We ran HSE06+D3(BJ) on a C-for-S substitution in cinnabar (HgS) [P3$_2$21] (1 in 12) and found that its substitution energy is 6.33 eV.
We ran DFT-PBEsol on a S-for-F substitution in F6 Mo1 Sr1 [Fm$\bar{3}$m] (1 in 24) and found that its substitution energy is 3.24 eV.